interstitial O in non-crystalline InGaZnO4, at a site where it rests at charge 0 as a peroxide ion, with O bonded to Ga at 1.88 Å, Zn at 2.07 Å, and O bonded to Zn at 2.00 Å, Zn at 2.22 Å by HSE06 (remark: a learned potential made the glass; not checked against measurements, and a related check on crystals missed; the RPA puts such levels lower in energy; one site in one model; includes a lasting rearrangement of the glass) → (2-/0) defect level below the bottom of the conduction band 1.06 eV